Simulation summary

[PBEsol ΔSCF on r2SCAN+rVV10 geometries] bare AlN(10-10), surface Al atom (bonded to 3 N, and to As of the adsorbate; 0.1 Å below the adsorbate-free surface's top heavy atom) beside intact adsorbed AsH3, coverage 1.08 per nm² (remark: its lab check passed, but had no case like this; at best metastable, as a reacted form is lower): Al 2p3/2 CLS relative to the substrate component = 0.43 eV